DFT results

* MgYInSiO6 [R3]: PBEsol m_h* (harmonic average over directions) 2.473 mₑ, Hill shear modulus 88.77 GPa, Young's modulus E in the Hill approximation 226.3 GPa, ω_max(Γ) of the simulation cell 742.9 1/cm, E_mix (ref. MgY2SiO6 and MgIn2SiO6, both R-3) 12.71 meV/atom, ν (Hill average) 0.275
* Ti2W3C2N3 [P-6m2]: MACE-MPA-0 (machine-learned potential) volume 10.0 Å^3/atom
* trigonal HfP2O6F2 [P-3m1, #164]: PBEsol (remark: doubtful) m_h* (harmonic average over directions) 2.147 mₑ
* Ta2Pt3 [I4/mmm]: PBEsol (remark: without LO-TO splitting) top zone-centre optical mode 190 1/cm
* trigonal SrSbBiO6 [P312, #149], -1.5% axial strain in the [11-20] direction: OFR2 volume 15.2 Å^3/atom
* monoclinic V4CN [C2/m, #12], in the unit cell of Ta4CN: HSE06 electronic density of states near the Fermi level (within about 0.2 eV) 0.546 states/eV per atom
* Y2SnSe4 [C2/m]: HSE06 theoretical E_gap 1.31 eV
* PtAu3 [C2/m], +2.4% biaxial strain in the (001) plane: EAM (force field) (remark: without LO-TO splitting) top zone-centre optical mode 138 1/cm
* rhombohedral LiBiTe2 [R-3m, #166]: HSE06 theoretical lowest direct bandgap 1.619 eV
* Gd3ZrO [P-4m2]: HSE06 electronic density of states near the Fermi level (within about 0.4 eV) 0.674 states/eV per atom, Hill shear modulus 35.08 GPa, Young's modulus E in the Hill approximation 89.09 GPa, second-order elastic constant C11 79.14 GPa, second-order elastic constant C12 51.54 GPa, second-order elastic constant C13 52.65 GPa
* orthorhombic Fr4AuBr3 [Cmmm, #65]: r2SCAN theoretical lowest direct bandgap 3.612 eV
* tetragonal Cu2CoBr4 [I-42m, #121]: BEEF-vdW highest spin moment of any atom 2.340 μB
* tetragonal MgVRu2 [P4/mmm, #123]: PBEsol+SOC (remark: doubtful: it includes the strain energy of another functional's geometry) E_form -0.19 eV per atom
* tetragonal In7P2As2Sb3 [I-4m2, #119]: AM05 (remark: doubtful: it includes the strain energy of another functional's geometry) E_form -0.13 eV per atom
* Rb2KInI2Br2 [P2/m]: HSE06 ω_max(Γ) of the simulation cell 121.1 1/cm, E_mix (ref. Rb2KInBr4 and Rb2KInI4, both P2/m) 12.83 meV/atom
* ZrPd2In [P63/mmc]: r2SCAN lattice parameter a 4.497 Å, cell parameter along the c axis 8.486 Å, theoretical density 9.363 g/cm^3, average nearest-neighbor distance ⟨d_NN⟩ 2.745 Å